| Compound | System | Functional | Remark | ⁷¹Ga quadrupolar coupling constant C_Q [MHz] |
|---|---|---|---|---|
| amorphous In-Ga mixed oxide with a molar In-to-Ga ratio of 1:5 | Ga atom (bonded to 4 O at 1.80 to 1.93 Å), pristine structure from quench run 8 | r²SCAN with semicore states | such values missed their lab check; a learned potential made the glass | -29.0 |